DFT results

- fluorine-doped silicate glass (SiOF) with 7 at% F (Si36F8O68 supercell), reaction Si-F + HF → Si-F + HF of one molecule with one Si-F bond, at one 1.59 Å bond picked as typical, with the attacked Si bonded to 1 F and 3 O, and the leaving F to 1 Si: r²SCAN on r²SCAN+rVV10 geometries (remark: not checked against measurements; the glass is a bond-switching model) ΔE(free molecule + empty glass → pre-reaction complex) -0.37 eV
- a-SiCN:H with 21 at.% H (modeled as Si46N32C26H28), reaction Si-N + H2O → Si-OH + H-N of one molecule with one Si-N bond, at one 1.84 Å bond picked for a low transition state, with the attacked Si bonded to 1 N and 3 C, and the leaving N to 3 Si at angles of 84° and 132° to the bond: PBE0-D3(BJ) on r²SCAN+rVV10 geometries (remark: not checked against measurements; the glass is a bond-switching model; this glass's gap and easiest reactions may be those of defects) ΔE(free molecule + empty glass → pre-reaction complex) -0.44 eV
- amorphous SiBCN containing 8 atomic percent hydrogen (modeled as Si28B24N54C8H10), reaction B-C + HF → B-F + H-C of one molecule with one B-C bond, at one 1.61 Å bond picked as typical, with the attacked B bonded to 2 N and 1 C, and the leaving C to 1 B and 3 Si at angles of 102°, 110° and 132° to the bond: r²SCAN+rVV10 (remark: not checked against measurements; the glass is a bond-switching model; this glass's gap and easiest reactions may be those of defects) ΔE(free molecule + empty glass → pre-reaction complex) -0.73 eV
- a-SiCN:H with 39 at.% H (modeled as Si36N22C28H54), reaction Si-C + HBr → Si-Br + H-C of one molecule with one Si-C bond, at one 1.89 Å bond picked for a low transition state, with the attacked Si bonded to 1 H, 2 N and 1 C, and the leaving C to 1 H and 3 Si at angles of 99°, 112° and 124° to the bond: r²SCAN+rVV10 (remark: not checked against measurements; the glass is a bond-switching model) ΔE(free molecule + empty glass → pre-reaction complex) -0.49 eV
- amorphous HfSiO4, reaction Hf-O + NH3 → Hf-NH2 + H-O of one molecule with one Hf-O bond, at one 2.11 Å bond picked as typical, with the attacked Hf bonded to 6 O, and the leaving O to 1 Si and 2 Hf at angles of 92° and 135° to the bond: rev-vdW-DF2 on r²SCAN+rVV10 geometries (remark: not checked against measurements; a learned potential made the glass; the search is unsure in glasses with a metal) ΔE(free molecule + empty glass → pre-reaction complex) -0.24 eV
- TiSi2O6 (amorphous), reaction Ti-O + H2O → Ti-OH + H-O of one molecule with one Ti-O bond, at one 1.79 Å bond picked as typical, with the attacked Ti bonded to 4 O, and the leaving O to 1 Si and 1 Ti at an angle of 165° to the bond: r²SCAN+rVV10 (remark: not checked against measurements; a learned potential made the glass; other bonds change too; the search is unsure in glasses with a metal; counted from a lower form of the glass) ΔE(free molecule + empty glass → pre-reaction complex) -0.90 eV
- BPSG with an atomic ratio B:P:Si = 3:2:14 (modeled as Si28B6P4O75), reaction B-O + NH3 → B-NH2 + H-O of one molecule with one B-O bond, at one 1.37 Å bond picked as typical, with the attacked B bonded to 3 O, and the leaving O to 1 B and 1 Si at an angle of 138° to the bond: PBE0-D3(BJ) on r²SCAN+rVV10 geometries (remark: not checked against measurements; the glass is a bond-switching model) ΔE(free molecule + empty glass → pre-reaction complex) -0.72 eV
- amorphous SiOCN containing 11 atomic percent hydrogen (modeled as Si40O40N18C10H14), reaction Si-C + HF → Si-F + H-C of one molecule with one Si-C bond, at one 1.84 Å bond picked for a low transition state, with the attacked Si bonded to 2 O, 1 N and 1 C, and the leaving C to 4 Si at angles of 96°, 103° and 119° to the bond: rev-vdW-DF2 on r²SCAN+rVV10 geometries (remark: not checked against measurements; the glass is a bond-switching model) ΔE(free molecule + empty glass → pre-reaction complex) -0.51 eV
- ZrO2 (amorphous), reaction Zr-O + H2 → Zr-H + H-O of one molecule with one Zr-O bond, at one 2.02 Å bond picked as typical, with the attacked Zr bonded to 7 O, and the leaving O to 3 Zr at angles of 107° and 145° to the bond: PBE0-D3(BJ) on r²SCAN+rVV10 geometries (remark: not checked against measurements; a learned potential made the glass; the search is unsure in glasses with a metal) ΔE(free molecule + empty glass → pre-reaction complex) 0.62 eV
- organosilicate glass (SiCOH) with CH3/Si = 1 (Si22C22O33H66 model), reaction Si-CH3 + H2O → Si-OH + CH4 of one molecule with one Si-CH3 bond, at one 1.85 Å bond picked for a low transition state, with the attacked Si bonded to 2 O and 2 C, and the leaving C to 3 H and 1 Si at angles of 111°, 111° and 113° to the bond: PBE0-D3(BJ) on r²SCAN+rVV10 geometries (remark: not checked against measurements; the glass is a bond-switching model) ΔE(free molecule + empty glass → pre-reaction complex) -0.41 eV
- amorphous Ta2O5, reaction Ta-O + H2 → Ta-H + H-O of one molecule with one Ta-O bond, at one 1.95 Å bond picked as typical, with the attacked Ta bonded to 6 O, and the leaving O to 2 Ta at an angle of 145° to the bond: rev-vdW-DF2 on r²SCAN+rVV10 geometries (remark: not checked against measurements; a learned potential made the glass; the search is unsure in glasses with a metal) ΔE(free molecule + empty glass → pre-reaction complex) 0.90 eV
- Hf2Si2O5N2 (amorphous), reaction Hf-O + H2O → Hf-OH + H-O of one molecule with one Hf-O bond, at one 2.02 Å bond picked for a low transition state, with the attacked Hf bonded to 3 O and 2 N, and the leaving O to 3 Hf at angles of 122° and 133° to the bond: PBE0-D3(BJ) on r²SCAN+rVV10 geometries (remark: not checked against measurements; a learned potential made the glass; other bonds change too; the search is unsure in glasses with a metal) ΔE(free molecule + empty glass → pre-reaction complex) -1.67 eV